Simulation summary

AlB5P6 (Amm2), at 1.5 GPa / r2SCAN+rVV10 / volume: 16.5 Å³ per atom
MgSnO2 (Pm) / MACE-MPA-0 (machine-learned potential) (remark: doubtful: it includes the strain energy of another functional's geometry) / energy of formation: -1.93 eV per atom
ordered Hg0.375Zn0.625Te (P3m1) / PET-OMat-S (machine-learned potential) / elastic constant C44: 15.65 GPa
antiperovskite Ca3PbO (Pm-3m) / optB88-vdW / bulk modulus: 57 GPa
TaIrO4 (Cmmm) / r2SCAN meta-GGA (remark: doubtful: it includes the strain energy of another functional's geometry) / energy of formation: -2.01 eV per atom
Na2FeCdAs2 (P-4m2), spins alternating (001) planes / DFT (PBE) (remark: doubtful: it includes the strain energy of another functional's geometry) / energy relative to the ferromagnetic start: -24.89 meV per Fe atom
TaMo2CN2 (Cm), -0.8% biaxial strain in the (100) plane / PET-OMat-S (machine-learned potential) / energy relative to the unstrained cell: 3.110 meV/atom / mean in-plane stress, positive in tension: -5.888 GPa
ScAlO3 (C2/m), +4.5% biaxial strain in the (001) plane, other dimensions held / DFT-LDA / hole mass (harmonic mean over directions): 2.345 m_e
GeSi2O6 (C2) / DFT (PBE) / shear modulus (Hill average): 36.01 GPa / Young's modulus (Hill average): 81.56 GPa
ordered Hf0.5Ti0.5N (P4/mmm) / DFT (PBE) / volume: 10.8 Å³ per atom
Sc2Ge2Te5 (P-3m1) / HSE06 hybrid DFT / computed band gap: 1.04 eV
wurtzite BP (P6_3mc) / DFT (PBE) / elastic constant C33: 451.1 GPa / elastic constant C44: 134.6 GPa / Poisson's ratio (Hill average): 0.124 / Vickers hardness (empirical estimate): 24.61 GPa / longitudinal speed of sound in a polycrystal: 11.34 km/s / transverse speed of sound in a polycrystal: 7.428 km/s [observed: BP (F-43m): Poisson's ratio = 0.19, Vickers hardness = 33 GPa (indentation)]